{"formula": "Ir (iridium)", "sg": "Fm-3m, No. 225", "case": "substitutional-interstitial Al-H pair (Al on the Ir site), 108-site supercell, 4.30 Å apart, sharing 1 host neighbour, H beside 6 Ir", "xc": "r²SCAN", "minimum H-Ir distance [angstrom]": 1.95}